LuMnSi (Pnma) | r²SCAN, for the best-conducting or the mean polarisation (remark: above a zero of ε1 at 0.33 eV that is too damped to count) | energy of the lowest plasmon for the best-conducting or the mean polarisation 16.58 eV